Computed values

Crystal & Symmetry & System & Theory & Result \\
\hline
Rb2SbB3O8 & P21/c & - & r2SCANh & formation energy -2.31 eV per atom \\
Tl$_{2}$Ba & P6$_{3}$/mmc & (0001) facet & r2SCAN+rVV10 & surface energy 0.71 J/m² \\